Q: What does LDA give for Au<sub>3</sub>Bi<sub>2</sub>Sn (Fmmm, #69)?
A: The cell volume per atom is 24 A^3/atom.

Q: What does vdW-DF-C09 give for H<sub>6</sub>Mg<sub>2</sub>Sr (P4/mmm, #123)?
A: The cell volume per atom is 13 A^3/atom.